## (10-10)-oriented Ag5Sr surface (P6/mmm)
r2SCAN results
r²SCAN adsorption energy of H: -0.44 eV
r²SCAN adsorption energy of OOH: 1.427 eV
r²SCAN adsorption energy difference ΔE_H − ΔE_OOH: -1.86 eV

## Mo2N (I4_1/amd)
PBEsol results
net magnetic moment μ: 0.00 μ_B/atom

## Mn3Ni2P3Rh (Amm2)
r2SCAN results
incompressibility: 148 GPa

## (10-10)-oriented CuDy3Se7Sn surface (P6_3)
r²SCAN+rVV10 results
surface energy per unit area: 0.66 J m⁻²

## BaCu2Te2 (Pnma)
HSE06 results
calculated minimum direct band gap: 1.28 eV

## (111)-oriented CuGa5Sc surface (P4/mmm)
r2SCAN results
electron work function: 4.20 eV

## Ba2Br2CuO2 (I4/mmm)
r²SCAN+rVV10 results
volume: 21.4 Å³ per atom

## B2Ga2O7Sr (R-3c), neutral oxygen vacancy, O-rich limit
r²SCAN+rVV10 results
energy of formation: 3.17 eV

## NdTe3 (Cmcm)
rev-vdW-DF2 results
mass per unit volume: 7.00 g cm⁻³
ΔE vs. competing phases: -18 meV atom⁻¹
density of states at the Fermi level: 0.23 per eV per atom

## Tb3Pt2In3 (P-62m)
r2SCAN results
shear modulus μ: 38 GPa
E-modulus: 100 GPa

## (100)-oriented K2SnTe4Zn surface (I-42m)
r2SCAN results
surface energy per unit area: 0.21 J m⁻²

## GaPtZr6 (P4/mmm)
r2SCAN results
mass per unit volume: 8.29 g cm⁻³
ΔE vs. competing phases: 117 meV atom⁻¹
E_coh: 5.73 eV per atom
density of states at the Fermi level: 1.01 per eV per atom